BaO$_3$Pt [Cmcm] was studied in DFT-r2SCAN (remark: doubtful: two programs disagree under PBEsol), where its crystallographic density D$_x$ equals 9.172 g/cc. MoCo2 [Fd-3m] was studied in DFT-r2SCAN, where its crystallographic density D$_x$ equals 9.594 g/cc, its average nearest-neighbour interatomic distance equals 2.492 Å, its cell parameter a equals 6.665 Å and its average nearest-neighbor distance at the 16-coordinate Mo site equals 2.794 Å. Within DFT-r2SCAN, Mo5WCo2 [P-4m2] is found to have a crystallographic density D$_x$ of 11.17 g/cc, an average nearest-neighbour interatomic distance of 2.509 Å, a cell parameter a of 4.867 Å, a lattice constant c of 4.905 Å, an average nearest-neighbor distance around Mo (CN = 14) of 2.836 Å and an average nearest-neighbor distance around W (CN = 14) of 2.833 Å. Within DFT-r2SCAN, Ag$_2$HfZn$_3$ [P4/mmm] is found to have a crystallographic density D$_x$ of 10.06 g/cc, an average nearest-neighbour interatomic distance of 2.751 Å, a cell parameter a of 3.035 Å, a lattice constant c of 10.59 Å and an average nearest-neighbor distance at the 14-coordinate Ag site of 2.927 Å. Ca$_2$Cu$_4$O$_3$Se [Cm] was studied in DFT-r2SCAN, where its crystallographic density D$_x$ equals 5.457 g/cc, its average nearest-neighbour interatomic distance equals 2.160 Å, its cell parameter a equals 14.66 Å, its lattice parameter b equals 3.246 Å, its lattice constant c equals 6.257 Å and its conventional-cell β equals 109.5 degrees. Within DFT-r2SCAN, TaNbBi2 [Pmm2] is found to have a crystallographic density D$_x$ of 12.53 g/cc, an average nearest-neighbour interatomic distance of 2.869 Å, a cell parameter a of 3.818 Å, a lattice parameter b of 3.818 Å, a lattice constant c of 12.58 Å and an average nearest-neighbor distance at the 6-coordinate Bi site of 2.876 Å. Ge$_2$W [I4/mmm] was studied in DFT-r2SCAN, where its crystallographic density D$_x$ equals 12.10 g/cc, its average nearest-neighbour interatomic distance equals 2.669 Å, its cell parameter a equals 3.324 Å, its lattice constant c equals 8.178 Å and its average nearest-neighbor distance at the 14-coordinate Ge site equals 2.894 Å. Measurements on it find a density of 12.1 g/cm³ (MoSi2 type, X-ray density, Ge-rich limit of homogeneity range, X-ray powder diffraction) and a = 3.32, c = 8.192 Å (MoSi2 type, Ge-rich limit of homogeneity range, quenched from 77 kbar synthesis, X-ray powder diffraction). Within DFT-r2SCAN, Ag$_4$AuIn [P2/m] is found to have a crystallographic density D$_x$ of 11.41 g/cc, an average nearest-neighbour interatomic distance of 2.896 Å and an average nearest-neighbor distance around In (CN = 12) of 2.962 Å.